Calculated properties

When [RuF2(OH)(H2O)3] (solvent: water) (octahedral, doublet) is calculated with ωB97M-V/SMD//B3LYP-D4 with no outer waters, the HOMO energy is -8.640 eV, the LUMO energy (may be a diffuse state) is 0.220 eV, the continuum solvation energy is -220.9 kJ/mol and the dipole moment is 11.32 D.
We ran ωB97M-V/SMD//B3LYP-D4 with no outer waters on [Fe(C3H4N2)2(H2O)4]3+ in water (octahedral, sextet, ligand bound by 2 ring N, protonated at ring N ×2; ligand, in any protonation state: imidazole) and found that its HOMO energy is -9.631 eV, its LUMO energy (may be a diffuse state) is -2.324 eV, its continuum solvation energy is -1620.9 kJ/mol and its dipole moment (about the center of mass) is 11.46 D.
We ran ωB97M-V/SMD//B3LYP-D4 with no outer waters on the [Fe(C3H4N2)(OH)(H2O)4]²⁺ complex in water (octahedral, sextet, ligand bound by 1 ring N, protonated at ring N; ligand, in any protonation state: pyrazole) and found that its HOMO energy is -10.101 eV, its LUMO energy (may be a diffuse state) is -1.579 eV, its continuum solvation energy is -899.6 kJ/mol and its dipole moment (about the center of mass) is 14.70 D.
When the aqueous species VF(OH)(H2O)4⁺ (octahedral, triplet) is calculated with ωB97M-V/SMD//B3LYP-D4 with no outer waters, the HOMO energy is -9.422 eV, the LUMO energy (may be a diffuse state) is 0.385 eV, the continuum solvation energy is -353.5 kJ/mol and the dipole moment (about the center of mass) is 7.44 D.
We ran ωB97M-V/SMD//B3LYP-D4 with no outer waters on the aqueous species Pt(NH3)2(OH)(H2O)⁺ (square planar, singlet) and found that its HOMO energy is -9.272 eV, its LUMO energy (may be a diffuse state) is 0.742 eV, its continuum solvation energy is -324.2 kJ/mol and its dipole moment (about the center of mass) is 9.13 D.
When the [Co(H3SiO4)(H2O)5]²⁺ complex in water (octahedral, singlet, ligand bound by 1 O, protonated at O ×3; ligand, in any protonation state: silicate) is calculated with ωB97M-V/SMD//B3LYP-D4 with no outer waters, the HOMO energy is -11.397 eV, the LUMO energy (may be a diffuse state) is -0.982 eV, the continuum solvation energy is -911.4 kJ/mol and the dipole moment (about the center of mass) is 10.07 D.
We ran ωB97M-V/SMD//B3LYP-D4 with no outer waters on [SeO2(OH)]− in water (trigonal pyramidal, singlet) and found that its HOMO energy is -9.383 eV, its LUMO energy (may be a diffuse state) is 1.076 eV, its continuum solvation energy is -318.4 kJ/mol and its dipole moment (about the center of mass) is 7.21 D.
When aqueous [MoO2(C2H4NO2)(OH)(H2O)] (distorted octahedral, singlet, ligand bound by 1 amine N and 1 carboxyl O; ligand, in any protonation state: glycinate) is calculated with ωB97M-V/SMD//B3LYP-D4 with no outer waters, the HOMO energy is -10.466 eV, the LUMO energy (may be a diffuse state) is -0.062 eV, the continuum solvation energy is -168.7 kJ/mol and the dipole moment is 14.70 D.
When C6H16NO3(1+) (solvent: water) (singlet, protonated at alcohol O ×3 and amine N; ligand, in any protonation state: triethanolamine) is calculated with ωB97M-V/SMD//B3LYP-D4 with no outer waters, the HOMO energy is -10.685 eV, the LUMO energy (may be a diffuse state) is 0.927 eV, the continuum solvation energy is -262.9 kJ/mol and the dipole moment (about the center of mass) is 4.44 D.
When [Rh(H2O)6]3+ in water (octahedral, singlet) is calculated with ωB97M-V/SMD//B3LYP-D4 with no outer waters, the HOMO energy is -11.937 eV, the LUMO energy (may be a diffuse state) is -0.807 eV, the continuum solvation energy is -2022.3 kJ/mol and the dipole moment (about the center of mass) is 5.54 D.
When the aqueous species MnCl(H2O)5⁺ (octahedral, sextet) is calculated with ωB97M-V/SMD//B3LYP-D4 with no outer waters, the HOMO energy is -9.192 eV, the LUMO energy (may be a diffuse state) is 0.367 eV, the continuum solvation energy is -386.9 kJ/mol and the dipole moment (about the center of mass) is 15.84 D.
When [CrF4(H2O)2]− in water (octahedral, quartet) is calculated with ωB97M-V/SMD//B3LYP-D4 with no outer waters, the HOMO energy is -9.803 eV, the LUMO energy (may be a diffuse state) is 0.754 eV, the continuum solvation energy is -385.2 kJ/mol and the dipole moment (about the center of mass) is 12.99 D.
When [Au(SO4)(H2O)]− in water (linear, singlet, ligand bound by 1 sulfuryl O; ligand, in any protonation state: sulfate) is calculated with ωB97M-V/SMD//B3LYP-D4 with no outer waters, the HOMO energy is -9.464 eV, the LUMO energy (may be a diffuse state) is 0.613 eV, the continuum solvation energy is -433.1 kJ/mol and the dipole moment (about the center of mass) is 25.00 D.
We ran ωB97M-V/SMD//B3LYP-D4 with no outer waters on aqueous [Zn(C3H6NO2)(H2O)4]⁺ (octahedral, singlet, ligand bound by 1 amine N and 1 carboxyl O; ligand, in any protonation state: β-alaninate) and found that its HOMO energy is -9.901 eV, its LUMO energy (may be a diffuse state) is 0.440 eV, its continuum solvation energy is -427.0 kJ/mol and its dipole moment (about the center of mass) is 19.63 D.
We ran ωB97M-V/SMD//B3LYP-D4 with no outer waters on [Sn(C6H6O7)(OH)2(H2O)2] (solvent: water) (distorted octahedral, singlet, ligand bound by 1 alcohol O and 1 carboxyl O, protonated at carboxyl O ×2; ligand, in any protonation state: citrate) and found that its HOMO energy is -10.057 eV, its LUMO energy (may be a diffuse state) is 0.230 eV, its continuum solvation energy is -233.0 kJ/mol and its dipole moment is 15.68 D.
When aqueous [Cu(C2H7NO)(H2O)2]⁺ (T-shaped, singlet, ligand bound by 1 amine N, protonated at alcohol O; ligand, in any protonation state: ethanolamine) is calculated with ωB97M-V/SMD//B3LYP-D4 with no outer waters, the HOMO energy is -8.796 eV, the LUMO energy (may be a diffuse state) is 0.581 eV, the continuum solvation energy is -267.5 kJ/mol and the dipole moment (about the center of mass) is 5.29 D.